Simulation summary

## monoclinic La2Ni3Si2 (space group No. 12), (001) face, film 11.9 angstroms in thickness
HSE12 results
calculated VBM–CBM gap: 0.00 eV

## MnSnIn4S8 (space group R3m)
LDA results
remark: not the ground state
near-Fermi-level density of states (DOS, window half-width ≈ 0.4 eV): 0.315 states/eV per atom
electron spin polarization in an energy window around E_F: -55.25 %
largest on-site spin moment: 1.409 Bohr magnetons

## Hg5S3Se2 (space group C2), (100) surface, 18.9 Å film
WC results
remark: doubtful: it includes the strain energy of another functional's geometry
surface energy per unit area: 0.40 J m-2

## monoclinic CoCr2Se4 (space group No. 12), (110) face, film 3.4 angstroms in thickness
GGA-PBEsol results
remark: doubtful
net spin moment: 0.56 μ_B/atom

## Nb3Ir (space group Pm-3n), Rh substituting for Nb, 1 in 24
SevenNet-0 (machine-learned potential) results
substitutional energy: -0.17 eV

## tetragonal Ni2AuZn (space group No. 123), neutral zinc antisite on the gold site (ZnAu), cell size N_atoms = 32
r²SCAN results
average outward relaxation of the first-neighbor shell around the defect: -0.048 Å
maximum displacement of a host atom from its unrelaxed position: 0.066 Å

## Sc4ZrCu (space group P4/mmm), neutral Sc vacancy (12-fold site), 24-atom cell
LDA results
near-Fermi-level density of states (DOS, window half-width ≈ 0.4 eV): 1.433 states/eV per atom

## monoclinic Ni2CuAuTe8 (space group No. 12)
mBEEF results
remark: doubtful: it includes the strain energy of another functional's geometry
formation energy: -0.16 eV per atom

## orthorhombic Fr2MgSe2 (space group No. 72)
PET-MAD-S 1.6 (machine-learned potential) results
highest zone-center phonon frequency of the computed cell: 316.6 cm-1

## monoclinic Zr2PtGe2 (space group No. 12), (100) face, film 8.9 angstroms in thickness
r²SCAN results
surface energy per unit area: 1.82 J m-2

## rhombohedral Mg2Zn3Se4Te (space group No. 160), neutral magnesium vacancy (VMg) (next to 1 Se and 3 Te), pure-element reservoirs, 40-atom supercell
HSE results
remark: doubtful: it includes the strain energy of another functional's geometry
E_f: 3.69 eV

## trigonal BaSrAl4O8 (space group No. 162), neutral aluminum self-interstitial (Al_i), cell size N_atoms = 42
r2SCAN+D3(BJ)-ATM results
cell spin magnetic moment: 1 Bohr magnetons
largest on-site spin moment: 0.099 Bohr magnetons

## TaAu4 (space group I4/mmm), Nb substituting for Ta, 1 in 5
GGA-PBEsol results
substitutional energy: -0.16 eV

## cubic Ca2SiGeO6 (space group No. 225)
GGA-PBEsol results
calculated VBM–CBM gap: 2.13 eV

## monoclinic Ca3Zn2Ga9 (space group No. 12), zirconium on the calcium site (ZrCa) (12-fold site), substituted fraction x = 1/6
GGA-PBEsol results
near-Fermi-level density of states (DOS, window half-width ≈ 0.4 eV): 0.314 states/eV per atom

## triclinic Cs3CuF6 (space group No. 2), chlorine on the fluorine site (ClF) (site 3 of 3), substituted fraction x = 1/18
GGA-PBEsol results
cell spin magnetic moment: 6 Bohr magnetons
largest on-site spin moment: 1.111 Bohr magnetons

## tetragonal CaNiCuSi2 (space group No. 119)
r²SCAN results
near-Fermi-level density of states (DOS, window half-width ≈ 0.4 eV): 0.458 states/eV per atom

## Zr3TiS8 (space group R-3m)
r2SCAN+D3(BJ) results
average volume per atom: 22.4 Å3/atom

## monoclinic GaAl2PSb2 (space group No. 8), sulfur on the phosphorus site (SP), substituted fraction x = 1/6
r²SCAN results
unit cell dimension a: 13.85 Å
lattice parameter b: 4.221 Å
cell length c: 5.894 Å
average of the 4 shortest interatomic distances from the doping site: 2.479 Å
ΔV_atom/V_atom: 0.158 %

## Na2PdO3 (space group C2/m)
PBEsol+DMFT results
largest lasting magnetic moment of any d shell in the paramagnetic regime: 0.049 Bohr magnetons
maximum short-time (τ = 0) d-shell moment: 1.111 Bohr magnetons

## rhombohedral La4ZnAl2 (space group No. 166), (10-11) face, film 13.4 angstroms in thickness
GGA-PBEsol results
E_vac − E_F: 3.06 eV

## orthorhombic Sc2Mo2Cr7Co (space group No. 35), closely spaced dopants
r²SCAN results
near-Fermi-level density of states (DOS, window half-width ≈ 0.4 eV): 0.949 states/eV per atom
defect pairing energy (negative when pairing is favourable): -0.153 eV

## monoclinic Ti5Mo3C2N2 (space group No. 5), neutral titanium vacancy (VTi) (site 1 of 4), pure-element reservoirs, 36-atom supercell
r2SCAN+SOC results
remark: doubtful: it includes the strain energy of another functional's geometry
E_f: 3.17 eV

## monoclinic Sr2Ni2As2N (space group No. 12)
GGA-PBEsol results
average volume per atom: 18.2 Å3/atom

## MnNi5, (10-10) slab, thickness ≈ 7 Å, indexed as {11-20} in the underlying hexagonal cell, Co substituted for the outermost Ni
r²SCAN results
near-Fermi-level density of states (DOS, window half-width ≈ 0.2 eV): 0.870 states/eV per atom
electron spin polarization in an energy window around E_F: -54.74 %
largest on-site spin moment: 3.439 Bohr magnetons

## tetragonal SrAu2ZnGa (space group No. 119), (100) face, film 12.9 angstroms in thickness
GGA-PBEsol results
near-Fermi-level density of states (DOS, window half-width ≈ 0.2 eV): 0.460 states/eV per atom

## hexagonal MgCu2In (space group No. 194), (10-10) face, film 11.3 angstroms in thickness
mBEEF results
remark: doubtful: it includes the strain energy of another functional's geometry
surface energy per unit area: 1.31 J m-2

## orthorhombic Sc4PdGa3 (space group No. 25), tantalum on the scandium site (TaSc) (next to 7 Ga), substituted fraction x = 1/16
vdW-DF2 results
near-Fermi-level density of states (DOS, window half-width ≈ 0.4 eV): 0.835 states/eV per atom

## tetragonal BaRuZnP (space group No. 129), (100) face, film 4.0 angstroms in thickness
r²SCAN results
⟨d_NN⟩: 2.550 Å
distance between the top and bottom atomic planes of the slab: 2.252 Å
min. internuclear distance: 2.239 Å

## trigonal RbHgBiBr6 (space group No. 149), (11-20) face, film 11.0 angstroms in thickness
GGA-PBEsol results
E_vac − E_CBM: 3.98 eV

## trigonal Mg3Nb6O11 (space group No. 164), germanium on the magnesium site (GeMg) (6-fold site), substituted fraction x = 1/6
r²SCAN results
substitutional energy: 5.30 eV

## orthorhombic Fe2Co2SiGe (space group No. 31)
vdW-DF-cx results
remark: doubtful: it includes the strain energy of another functional's geometry
formation energy: -0.25 eV per atom